Calculated properties

rhombohedral AlLaO3, platinum atom occupying an aluminum lattice site
functional: DD-RSH-CAM
remark: this charge state isn't settled
dNN(Pt–O) at q = +3: 1.90 Å
distance of the Pt atom from the lattice site, charge +3: 0.00 Å
dNN(Pt–O) at q = +2: 1.91 Å
distance of the Pt atom from the lattice site, charge +2: 0.00 Å
dNN(Pt–O) at q = +1: 1.97 Å
distance of the Pt atom from the lattice site, charge +1: 0.00 Å

single Na atom on freestanding pristine hexagonal bilayer SiO2
functional: RPBE on r²SCAN+rVV10 geometries
remark: the same calculation in r2SCAN+rVV10 missed its lab check
binding energy at the most stable site, relative to the free atom (positive = bound): -0.18 eV
transition-state energy for penetration relative to the free atom: 1.02 eV

Ca-doped monoclinic Hf0.5Zr0.5O2 (P21/c) with Ca on 3.12% of cation sites and charge-compensating vacancies on 1.56% of O sites, clamped to the polar phase's (111) plane at +2% biaxial strain, in its own lowest orientation, one quasi-random Zr16Hf15CaO63 cell
functional: r²SCAN
remark: not checked against measurements
ΔE vs. polar Pca21 film: -10.8 meV per formula unit

Ru(0001)-(2×2) with 0.25 ML of O in hcp sites, Hf atom (bonded to H and 12 C) of intact adsorbed HfCp2Me2, coverage 0.99 per nm²
functional: PBEsol ΔSCF on r²SCAN+rVV10 geometries
remark: its lab check passed, but had no case like this; its calibration, in a metal, may not carry over; at best metastable, as a reacted form is lower; less sure for a transition metal in a compound
Hf 4f7/2 binding energy (referenced to the Fermi level, calibrated to one measured line): 15.66 eV

4H-SiC (space group P6_3mc), boron atom occupying a carbon lattice site, 4H polytype, quasi-cubic (k) C site, neutral, 1 unpaired electron, 1e20 defects/cm³
functional: HSE06 (partly with r²SCAN force constants) + T-matrix and Boltzmann transport
remark: the same calculation in r2SCAN missed its lab check; leaves out scattering by the defect's spin or reorientation; rough, as its electronic state depends on the k-points; the force constants are rough
κ_lat perpendicular to c at room temperature: 174 W/(m·K)
lattice thermal conductivity along the c axis at room temperature: 184 W/(m·K)

shorted PbTiO3-based FeCAP (P4mm phase, (001) orientation) with Pt(001) electrodes, 17 cation planes thick, ending in PbO, fcc Pt strained to fit the film, abrupt single-domain model, with Ca in place of all the outermost cations at its top interface, at the top electrode
functional: PBEsol with a finer k-mesh on r²SCAN+rVV10 geometries
remark: the same calculation in r2SCAN+rVV10 missed its lab check; carriers spilled into the film in r2SCAN+rVV10, so barriers and fields reflect a pinned band edge, not the interface; includes any change in the interface's bonding
change in electron Schottky barrier height on polarization reversal (P away from minus toward the electrode): 1.55 eV

F/Si(111) at a coverage of one F on every top-layer Si atom, etch step (*Si)3SiF + HCl(g) → (*Si)2SiClF + *SiH (HCl breaking the Si-Si back bond), 1.15 nm² cell
functional: rev-vdW-DF2//r²SCAN+rVV10
remark: r2SCAN+rVV10 missed its lab check on barriers
forward barrier from the adsorbed state: 1.68 eV
transition-state energy minus the sum of the isolated reactant energies: 1.59 eV
Ea (reverse): 1.68 eV
overall barrier height (largest energy of any state relative to any preceding state): 1.68 eV

cubic AlSb, iron atom occupying an aluminum lattice site
functional: r²SCAN+rVV10 with HSE06 band edges
remark: spin-orbit coupling matters here, and is left out; less sure for a partly filled d or f shell; this method missed its lab check
(0/−1) acceptor level above the valence band: 0.77 eV
(0/−1) acceptor level below the conduction band: 0.98 eV

Rh + Te system (two neutral atoms in free space), lowest electronic state found, positive if the Te end is positive
functional: scalar-relativistic r²SCAN
μ(R = 0.35 Å): -2.90 D
μ(R = 0.4 Å): -2.99 D
μ(R = 0.45 Å): -3.01 D
μ(R = 0.5 Å): -3.86 D
μ(R = 0.6 Å): 2.62 D
μ(R = 0.7 Å): 1.50 D

NH2 adsorbate on dimerized Si0.5Ge0.5(100), 2×1 reconstruction, every dimer atom carrying exactly one H, coverage 0.82 per nm², intact
functional: r²SCAN+rVV10
remark: one random arrangement of the alloy; a bond of the surface opens
E_def,surf: 2.52 eV
adsorbate deformation energy: 0.05 eV
interaction energy between the deformed adsorbate and the deformed surface: -4.46 eV
non-local van der Waals contribution to the adsorption energy: -0.10 eV
change in zero-point energy upon adsorption: 0.17 eV
ω_max of the adsorbate (harmonic): 3607 cm⁻¹

tetragonal ZrO2 (P42/nmc) with cation sites 6.25% occupied by Mo and 3.12% vacant as charge compensation, stress-free, one quasi-random Zr29Mo2O64 cell
functional: r²SCAN+rVV10
effective number of nearest neighbors of Mo: 4.5
mean bond length of molybdenum atoms: 1.835 Å
effective number of nearest neighbors of Zr: 6.6
mean bond length of zirconium atoms: 2.145 Å
effective number of nearest neighbors of O: 3.0
mean bond length of oxygen atoms: 2.107 Å

an interstitial O2 molecule in amorphous In-Ga oxide (In:Ga = 1:5), at a site beside a void where it rests at charge 0 as a triplet O2 molecule, with O bonded to no metal, and O bonded to Ga at 2.34 Å, Fermi level at the conduction band minimum, against O2 gas
functional: HSE06 (relaxed in HSE06)
remark: a learned potential made the glass; not checked against measurements, and a related check on crystals missed; without dispersion; one site in one model
ΔEf (charge 0): 1.19 eV
ΔEf (charge -1): -0.25 eV
ΔEf (charge -2): -0.98 eV